Calculated properties

Task: estimate the PET-MAD-S 1.6+D3(BJ) (machine-learned potential) result for PbSrBr4 in P4/nmm (at p = 4 GPa).
Answer: volume 27.9 Å³/atom

Q: What does WC give for Ga3PSb2 in Imm2 (under biaxial strain of -1.2% in the (010) plane)?
A: The computed Eg (direct) is 0.169 eV.

Q: What does MACE-MPA-0 (machine-learned potential) give for GaSc2YN4 in C2/m?
A: The volume is 12.2 Å³/atom.

Q: What does GGA-PBEsol give for CrCsP2Se7 in C2?
A: The computed band gap is 0.73 eV.

Q: What does GLLB-SC give for SnHfPb2O6 in Fm-3m (at p = 4.5 GPa)?
A: The computed Eg (direct) is 4.800 eV.

Q: What does PET-OMat-S+D3(BJ) (machine-learned potential) give for MoWS4 in P-6m2 (under biaxial strain of -1% in the (0001) plane)?
A: The lowest optical phonon frequency at Γ (imaginary shown as negative) is 25.24 cm^-1.

Q: What does rev-vdW-DF2 give for GaAuTe2 in I4/mcm (remark: doubtful: it includes the strain energy of another functional's geometry)?
A: The formation energy from the elements is 0.04 eV/atom.

Task: estimate the PBE+U result for VAgGe2O6 in C2/c.
Answer: largest single-site spin moment (m_max) 1.890 μ_B

Task: estimate the PET-OMat-S (machine-learned potential) result for NaZn2In2 in I4/mmm.
Answer: C11 29.78 GPa, C12 38.66 GPa, C13 24.05 GPa, C33 66.07 GPa and C44 12.00 GPa

Task: estimate the GGA-PBEsol result for GeSn3O4 in P4/mmm (remark: doubtful: it includes the strain energy of another functional's geometry).
Answer: formation energy from the elements -0.91 eV/atom

Task: estimate the SevenNet-l3i5 (machine-learned potential) result for scandium aluminate (ScAlO3) in R32.
Answer: Voigt–Reuss–Hill shear modulus 95.93 GPa, modulus of elasticity (Hill average) 247.4 GPa, C11 352.6 GPa, C12 154.4 GPa, C13 117.0 GPa and C33 295.5 GPa
Experiment gives ScAlO3 (perovskite, Pnma) a shear modulus of 140 GPa (isotropic aggregate).

Q: What does LDA give for Hf2SnBaO6 in Pmm2?
A: The computed band gap is 3.20 eV.

Q: What does SevenNet-l3i5 (machine-learned potential) give for CdCaF4 in Cmmm?
A: The lowest optical phonon frequency at Γ (imaginary shown as negative) is 42.39 cm^-1.

Task: estimate the GGA-PBEsol result for an ultrathin sheet of Nb2VTaS8.
Answer: WF 5.45 eV

Task: estimate the PBE+D3(BJ) result for CuScO2 in P4/mmm.
Answer: computed band gap 0.00 eV
When CuScO2 (phase not stated) is measured, the optical gap is 3.3 eV.

Task: estimate the r²SCAN result for GaAlAs2 in Cm (-1% biaxial strain in the (001) plane).
Answer: cell length a 14.74 Å, lattice parameter b 3.960 Å, c-axis lattice parameter 9.620 Å, crystallographic density Dx 4.544 g/cc, nearest-neighbor distance averaged over all atoms 2.441 Å and minimum first-shell distance around Al 2.438 Å